First-principles data

Within r2SCAN+rVV10, a surface O atom (bonded to 3 Zr, and to Al of the adsorbate; 0.9 Å below the adsorbate-free surface's top heavy atom) beside intact adsorbed AlMe2Cl on hydroxylated monoclinic ZrO₂(-111) surface (4.5 bridging OH/nm²) (coverage = 0.75/nm2) (remark: partly dissociated, with a bond stretched by over 18%; a bond of the surface opens) is found to have a shortest bond length O-Zr of 2.24 Å, a longest bond length O-Zr of 2.33 Å and a bond length O-Al (to the adsorbate) of 1.86 Å.